DFT results

| compound | symmetry | system | method | remark | formation energy [eV] |
|---|---|---|---|---|---|
| La$_{2}$YScO$_{6}$ | Pm | neutral vacancy on the oxygen sublattice (site 3 of 6), vs. pure elements, 30 atoms/cell | MS-PBEl | doubtful: it includes the strain energy of another functional's geometry | 6.04 |
| Hf3Zr2CN4 | R3m | neutral Zr vacancy (site 1 of 2), 30-atom cell, from the pure elements | r²SCAN+SOC | doubtful: it includes the strain energy of another functional's geometry | 2.54 |
| Hf6PtSn | Pm-3 | neutral Sn-on-Pt antisite, 32-atom cell, from the pure elements | MACE-MPA-0 (machine-learned potential) | - | 0.95 |
| Fe$_{14}$ZnGe | Cmmm | neutral vacancy on the iron sublattice (site 5 of 6), vs. pure elements, 32 atoms/cell | r2SCAN meta-GGA | - | 2.06 |
| La$_{6}$PtZn$_{5}$ | C2/m | neutral platinum antisite on the zinc site (next to 8 La), vs. pure elements, 36 atoms/cell | SOGGA11 | doubtful: it includes the strain energy of another functional's geometry | -1.77 |
| MgLa2Rh3Ge4 | P-4m2 | neutral Rh vacancy (5-fold site), 30-atom cell, from the pure elements | r²SCAN+SOC | doubtful: it includes the strain energy of another functional's geometry | 1.74 |
| MnRh$_{6}$SiAs$_{3}$ | P$\bar{6}$m2 | neutral vacancy on the rhodium sublattice (4-fold site), vs. pure elements, 33 atoms/cell | r2SCAN meta-GGA | - | 1.49 |
| Mg2CoWO6 | R3, rhombohedral | neutral tungsten vacancy (VW), supercell size: 40 atoms, reference: pure elements | OFR2 | doubtful: it includes the strain energy of another functional's geometry | 8.02 |